Calculated properties

[MACE-MPA-0 (machine-learned potential)] CrCoNi2B4 (Pm), -0.75% biaxial strain in the (001) plane: ΔE vs. the undeformed cell = 1.094 meV atom⁻¹, mean in-plane normal stress in the tension-positive convention = -2.936 GPa
[DFT (LDA)] diantimony tritelluride (R-3m), under biaxial strain of +2% in the (0001) plane: ΔE vs. the undeformed cell = 5.553 meV atom⁻¹, mean in-plane normal stress in the tension-positive convention = 1.395 GPa
[PET-MAD-S 1.6 (machine-learned potential)] Sc6InN7 (Immm), -1.5% strain applied along the [010] axis: ΔE vs. the undeformed cell = 3.070 meV atom⁻¹, uniaxial normal stress (compression negative) = -5.691 GPa
[DFT-PBEsol] NbMoRuCo (Pmmm), under biaxial strain of +2.4% in the (001) plane (remark: doubtful): ΔE vs. the undeformed cell = 10.48 meV atom⁻¹
[PET-MAD-S 1.6 (machine-learned potential)] molybdenum monoboride (I41/amd), +1% strain applied along the [110] axis: ΔE vs. the undeformed cell = 1.415 meV atom⁻¹, uniaxial normal stress (compression negative) = 4.377 GPa
[DFT (LDA)] Ga2BAs3 (Imm2), (010)-plane biaxial strain: -3%, cell clamped out of plane: ΔE vs. the undeformed cell = 25.02 meV atom⁻¹, mean in-plane normal stress in the tension-positive convention = -7.556 GPa
[WC] ferroelectric orthorhombic hafnium(IV) oxide, under biaxial strain of +2.4% in the (010) plane: ΔE vs. the undeformed cell = 15.11 meV atom⁻¹, mean in-plane normal stress in the tension-positive convention = 8.674 GPa
[MACE-MPA-0 (machine-learned potential)] GdFe4Al8 (I4/mmm), under biaxial strain of -0.8% in the (001) plane: ΔE vs. the undeformed cell = 1.541 meV atom⁻¹, mean in-plane normal stress in the tension-positive convention = -2.135 GPa
[PET-OMat-S (machine-learned potential)] Ni2Cu3Al (Pm), under biaxial strain of +1.2% in the (001) plane: ΔE vs. the undeformed cell = 3.001 meV atom⁻¹, mean in-plane normal stress in the tension-positive convention = 3.285 GPa
[AM05] SnGeSi10 (Cm), -2% biaxial strain in the (100) plane: ΔE vs. the undeformed cell = 10.91 meV atom⁻¹, mean in-plane normal stress in the tension-positive convention = -4.162 GPa
[PET-OMAD-S (machine-learned potential)] Ga5P2As2Sb (I-4m2), +3.6% biaxial strain in the (001) plane, other dimensions held: ΔE vs. the undeformed cell = 24.98 meV atom⁻¹, mean in-plane normal stress in the tension-positive convention = 4.534 GPa
[PET-OMat-S (machine-learned potential)] CdZnS2 (P3m1), -2.4% strain applied along the [1-100] axis: ΔE vs. the undeformed cell = 2.522 meV atom⁻¹, uniaxial normal stress (compression negative) = -1.436 GPa